Calculated properties

[BEEF-vdW] MnRhAsO (P4/nmm, No. 129), neutral Vac_Rh, 32 atoms/cell: density of states within about 0.4 eV of the Fermi level = 0.337 states/eV per atom, net spin moment of the cell = 0.001 μB, largest spin moment on one atom = 4.194 μB
[rMS-RPBEl] La₂Cu₃Ga₄Ge (P-4m2, No. 115): density of states within about 0.4 eV of the Fermi level = 0.402 states/eV per atom
[OFR2] CaMg8Rh4 (I4/mmm) (remark: doubtful: the average over energy may be far from the value at the Fermi level itself, and can even change the other way): density of states within about 0.4 eV of the Fermi level = 0.525 states/eV per atom
[PBEsol] enargite-type Cu₃SbS₄, Pb_Sb, substitution level 1/4: density of states within about 0.4 eV of the Fermi level = 0.373 states/eV per atom